DFT results

Task: estimate the r2SCAN result for the (0 1 0) face of LaCo$_{2}$Zn$_{5}$ (Immm) (7.2-Å-thick slab).
Answer: average nearest-neighbor distance 2.458 angstrom, slab thickness between the outermost nuclei 6.053 angstrom and minimum nearest-neighbour distance 2.361 angstrom

Task: estimate the HSE06 result for a neutral vacancy on the titanium sublattice in Ti$_{3}$Zn$_{2}$N (P4$_{1}$32) (24-atom cell, μ$_{i}$ = μ$_{i}$(pure element)) (remark: doubtful: it includes the strain energy of another functional's geometry).
Answer: energy of formation 2.39 eV

Q: What does r2SCAN+SOC give for neutral antisite zinc on the platinum sublattice (site 3 of 3) in Pt$_{5}$PdZn$_{2}$ (Pbam) (32-atom cell, μ$_{i}$ = μ$_{i}$(pure element))?
A: The energy of formation is -0.73 eV.

Task: estimate the PBEsol result for Cr substituting for Al in AlN (F-43m) (1 in 27).
Answer: energy of substitution 3.53 eV

Task: estimate the HSE06 result for the (0001) face of TaAlSi (P3$_{2}$12) (11.2-Å-thick slab).
Answer: average DOS within approximately ±0.2 eV of the Fermi level 0.278 states/eV per atom

Q: What does SCAN+rVV10 give for a sheet of CaC12 (P6/mmm) (3 layers)?
A: The work function Φ is 3.53 eV.

Q: What does HISS give for the (0 1 0) face of Cs$_{2}$BaSn$_{2}$S$_{4}$ (C2/m) (4.1-Å-thick slab)?
A: The ionization potential is 4.48 eV.

Q: What does PBEsol give for MnAlSi (I4mm)?
A: The atomic volume is 11.9 Å3/atom.

Task: estimate the PBEsol result for the (1 1 0) face of Sn$_{5}$Te$_{6}$ (C2/m) (6.2-Å-thick slab).
Answer: work function Φ 4.53 eV

Q: What does DSH give for Na$_{2}$SnF$_{6}$ (P-31m)?
A: The calculated widest DOS gap near the Fermi level E$_{F}$ is 12.37 eV and the calculated ε(lowest unoccupied) − ε(highest occupied) is 12.37 eV.

Q: What does PET-OMat-S (machine-learned potential) give for the (110) surface of Zr2AsN (P4/mmm) (5.0 Å film)?
A: The specific surface energy is -0.07 J/m2.

Task: estimate the HSE06 result for neutral antisite ruthenium on the gallium sublattice in Ti$_{5}$Ru$_{4}$Ga (P4/mmm) (40-site supercell).
Answer: average DOS within approximately ±0.4 eV of the Fermi level 0.287 states/eV per atom

Task: estimate the r2SCAN result for ordered Cs$_{0.5}$Rb$_{1.5}$CdSn (Pm).
Answer: formation energy -0.29 eV/atom

Task: estimate the r2SCAN result for titanium at the zirconium position in Sc$_{2}$ZrAl$_{6}$ (P6/mmm) (1-in-6 replacement).
Answer: lattice parameter a 7.687 angstrom, c 3.163 angstrom, average nearest-neighbor distance at the 14-coordinate dopant site 2.990 angstrom and ΔV/V (per-atom volumes) -0.651 %

Q: What does PBEsol give for TaIr$_{2}$ (P-1)?
A: The average DOS within approximately ±0.4 eV of the Fermi level is 0.621 states/eV per atom.

Task: estimate the r2SCAN result for MnVCo$_{4}$Sn$_{6}$ (Immm).
Answer: formation energy -0.02 eV/atom

Task: estimate the r2SCAN result for La$_{9}$Co$_{2}$Sn$_{3}$ (P-3m1).
Answer: lattice parameter a 7.383 angstrom and c 9.053 angstrom

Task: estimate the PBEsol result for neutral interstitial cobalt in YbCoIn$_{5}$ (P4/mmm) (28-site supercell) (remark: doubtful).
Answer: M$_{tot}$ per cell 0.856 μ_B

Q: What does revTPSS give for neutral interstitial magnesium in CaMg$_{8}$Al$_{4}$ (C2/m) (26-atom cell, μ$_{i}$ = μ$_{i}$(pure element)) (remark: doubtful: it includes the strain energy of another functional's geometry)?
A: The energy of formation is 1.89 eV.

Q: What does r2SCAN+SOC give for tungsten at the molybdenum position in A15 Mo$_{3}$Ge (Pm-3n) (1-in-24 replacement) (remark: doubtful: it includes the strain energy of another functional's geometry)?
A: The energy of substitution is 0.47 eV.

Task: estimate the r2SCAN+rVV10 result for a neutral vacancy on the oxygen sublattice (site 2 of 2) in Mg$_{2}$VO$_{3}$ (Immm) (48-atom cell, μ$_{i}$ = μ$_{i}$(pure element)).
Answer: energy of formation 6.57 eV

Q: What does r2SCAN give for Sb substituting for Se in a sheet of In2S2Se (25% Sb) (remark: doubtful)?
A: The work function Φ is 6.11 eV.

Task: estimate the r2SCAN+D3(BJ) result for a two-dimensional crystal of AsP$_{3}$ (Pm) (3-layer-thick film) (remark: doubtful).
Answer: cleavage energy E$_{cl}$ 0.23 J/m2

Task: estimate the optPBE-vdW result for the (10-11) face of Pd$_{2}$AuSn$_{4}$ (R-3m) (3.7-Å-thick slab).
Answer: work function Φ 4.42 eV

Task: estimate the rev-vdW-DF2 result for the (001) surface of BaMgAg (Pnma) (9.0 Å film).
Answer: work function Φ 2.36 eV

Task: estimate the LDA result for Zn substituting for Cd in CdHg3Se4 (I-42m) (1 in 4) (remark: doubtful: it includes the strain energy of another functional's geometry).
Answer: energy of substitution -0.05 eV

Q: What does HLE17 give for the (100) surface of BaI4 (P-1) (11.5 Å film)?
A: The electron affinity (EA) is 5.80 eV.

Task: estimate the r2SCAN result for the (100) surface of GdAlO3 perovskite (Pnma) (8.0 Å film).
Answer: highest spin moment of any atom 6.926 μ_B

Task: estimate the r2SCAN result for the (11-20) surface of Pb4GeTe5 (R-3m) (4.5 Å film).
Answer: electron affinity (EA) 3.60 eV

Task: estimate the MACE-MPA-0 (machine-learned potential) result for SnPb$_{2}$TeO$_{4}$Br$_{2}$ (Amm2).
Answer: atomic volume 21.0 Å3/atom

Task: estimate the LDA result for the (1 0 0) face of ScAlGe (P4/nmm) (3.9-Å-thick slab).
Answer: work function Φ 4.05 eV

Q: What does HSE06 give for Zr$_{2}$IrPt$_{3}$Si$_{4}$ (P-4m2)?
A: The average DOS within approximately ±0.4 eV of the Fermi level is 0.149 states/eV per atom.